First-principles data

| crystal | symmetry | system | functional | result |
|---|---|---|---|---|
| Ti4MnBi2 | I4/mcm | - | r2SCAN meta-GGA | N(EF) 0.38 per eV per atom |
| C8H16Au2N8Zn | C2/m | - | r2SCAN+rVV10 | elastic constant C46 -1.1 GPa |
| Ba2 Ca3 Sr7 | No. 10 | - | r2SCAN meta-GGA | Drude plasma energy ħΩ_p 1.15 eV; rms band velocity at the Fermi level 2.24 ×10⁵ m/s; ρ0λ product 92.3 ×10⁻¹⁶ Ω m²; lowest plasma frequency ωp 0.86 eV; maximum plasma energy ħω_p 1.34 eV; best-axis ρλ 63.2 ×10⁻¹⁶ Ω m² |
| Co2 In4 Sn1 Zr4 | No. 10 | - | r2SCAN meta-GGA | net magnetic moment μ 0.00 μ_B/atom |
| O12 Ra4 Ru3 Zr1 | No. 166 | - | HSE06 hybrid DFT | calculated min. direct gap 1.44 eV |
| Y6RuTe5 | C2/m | 99Ru Mössbauer spectrum | r2SCAN+rVV10 | isomer shift (IS) at the Ru site relative to Ru metal 0.48 mm/s; ruthenium nuclear quadrupole coupling e²Qq -0.65 mm/s; ruthenium electric field gradient (Vzz) -8.41 ×10²¹ V/m²; asymmetry parameter η of the Ru EFG tensor 0.30 |
| Ga2 La3 Ru1 | No. 62 | - | r2SCAN meta-GGA | ruthenium electric field gradient (Vzz) 13.9 ×10²¹ V/m²; asymmetry parameter η of the Ru EFG tensor 0.67; Ru quadrupolar coupling constant CQ (absolute value) 155 MHz; position of the highest-frequency peak in the ruthenium NQR spectrum 43.2 MHz |
| C12H10N2O4S | No. 2 | - | r2SCAN+rVV10 | avg. Bader vol. (C) 10.6 Å3; avg. Bader vol. (H) 5.9 Å3; avg. Bader vol. (O) 17.7 Å3; avg. Bader vol. (N) 10.3 Å3; avg. Bader vol. (S) 5.7 Å3 |